Computed values

| Formula | Space group | Case | Method | Result | experimental value |
|---|---|---|---|---|---|
| rhombohedral BTO | - | palladium-for-titanium substitution (Pd_Ti), substituted fraction x = 1/9 | HISS | calculated largest Eg near the Fermi energy 4.041 eV; calculated energy of the lowest unoccupied state relative to the highest occupied state 4.041 eV | undoped BaTiO3 (P4mm): band gap = 3.4 eV (bulk) |
| Ag2CuPSe4 | I-4 | silicon-for-phosphorus substitution (Si_P), substituted fraction x = 1/5 | r2SCAN+SOC | calculated largest Eg near the Fermi energy 0.626 eV; calculated energy of the lowest unoccupied state relative to the highest occupied state 0.000 eV | - |
| Rb2LiAlH6 | P-3m1 | neutral lithium vacancy (V_Li), 60-site supercell | DD-r2SCANH | calculated largest Eg near the Fermi energy 3.410 eV; total spin magnetic moment of the cell 1 Bohr magnetons; largest local spin magnetic moment μ_spin 0.052 Bohr magnetons | - |
| YTiNO2 | I212121 | arsenic-for-nitrogen substitution (As_N), substituted fraction x = 1/8 | MS-B86bl | calculated largest Eg near the Fermi energy 1.176 eV; calculated energy of the lowest unoccupied state relative to the highest occupied state 1.176 eV | - |